* GaSiO3 (I41/a), (100) surface: r²SCAN surface energy γ 0.69 J/m^2
* Cu₃ZrSe₃ (P1̄): r2SCAN+rVV10 atomic volume 18.3 Å3/atom
* Y₂Hf₂N₃ (C2/m): GGA-PBEsol incompressibility 167 GPa
* Na₂TlGdCl₆ (P2₁): r2SCAN+U, at the ground state's structure estimated depth of the Ce³⁺ 5d level below the conduction band edge 1.00 eV
* LiH₉C₅O₂ (P2₁/c): r2SCAN+rVV10 ρ 1.25 g/cc, energy above the convex hull of competing phases 51 meV/atom, cohesive energy 4.49 eV per atom
* RbTlHfSe₃ (P2₁/m): r2SCAN+rVV10 atomic volume 29.1 Å3/atom
* PbBiO2Cl (Cmcm): r2SCAN+rVV10 formation energy per atom -1.49 eV per atom
* Fe₃Pt₄Al (P4/mmm): r²SCAN theoretical E_gap 0.00 eV
* NaNiIO6 (P312): r2SCAN+U atomic volume 12.2 Å3/atom
* MnZn₁₅ (P6̄m2): r²SCAN ρ 7.65 g/cc, energy above the convex hull of competing phases 7 meV/atom, cohesive energy 1.60 eV per atom, total density of states (TDOS) at E_F 0.21 per eV per atom
* ZnInSbSe (R3m): r2SCAN+rVV10 atomic volume 28.9 Å3/atom
* La₅Ni₂Cu₅ (C2/m): r²SCAN atomic volume 22.3 Å3/atom
* LaCo₃Ga₂ (P6/mmm), (202̄1) surface: r²SCAN adsorption energy E_ads of O at the r2SCAN level -1.581 eV
* K2CdO2 (Pbcn): r2SCAN+rVV10 magnetic moment 0.00 μB/atom
* V₅B₆ (Cmmm): r2SCAN+rVV10 formation energy per atom -0.91 eV per atom
* Y8As3S4 (C2/m): r²SCAN magnetic moment 0.00 μB/atom
* Ni4Ga3Ge (R3): r²SCAN rigidity modulus 75 GPa, Young's modulus E 196 GPa
* Sc₈Te (I4/mmm), (110) surface: r²SCAN (remark: on the Sc2Te side of (110), next to Sc) activation barrier E_a for NH₃(ads) dissociation calculated with the r2SCAN functional 0.66 eV, r2SCAN final-state (FS) energy of NH₃ split into neighbouring adsorbates -2.91 eV, TS energy for NH₃ bond scission calculated with the r2SCAN meta-GGA -0.315 eV
* β-MgMoO₄: r²SCAN theoretical dE_g/d ln V 0.94 eV, hydrostatic pressure coefficient of E_g -10.2 meV per GPa, theoretical derivative of the smallest direct bandgap with respect to ln V 0.63 eV
* CdBeSe₂ (Pna2₁): G0W0 with spin-orbit coupling theoretical E_gap 3.18 eV
* zinc blende ZnS: HSE theoretical E_gap 3.43 eV [experimental value: band gap 3.6 eV (sphalerite)]
* InSnO₂ (R3̄m): GGA-PBEsol surface energy weighted by Wulff facet area fractions 0.579 J/m^2, area fraction of the dominant facet family in the Wulff shape 71 %, degree of flatness of the equilibrium particle shape 1, elongation of the Wulff polyhedron 1.01, sphericity of the Wulff shape 0.89, formation energy ΔE_f for a 5 nm crystallite -1.220 eV per atom
* La6Ir3Sn (P21/m): r2SCAN+rVV10 formation energy per atom -0.73 eV per atom
* Y₂₄AgAl₇O₄₈ (Cm), no spin: r²SCAN formation energy per atom -3.62 eV per atom